We ran vdW-DF-cx on SnSb$_2$Te$_4$ (R$\bar{3}$m, rhombohedral) and found that its ΔE$_{vac}$ across an isolated layer is 0.00 eV.
We ran r2SCAN+D4 on SbAsSe$_3$ (Pnma, orthorhombic) and found that its ΔE$_{vac}$ across an isolated layer is 0.00 eV.
When BiSbTe$_2$S (R3m, rhombohedral) is calculated with r2SCAN+rVV10, the ΔE$_{vac}$ across an isolated layer is 0.13 eV.
We ran r2SCAN+D4 on WO$_2$ClF (Cc, monoclinic) and found that its ΔE$_{vac}$ across an isolated layer is 0.62 eV.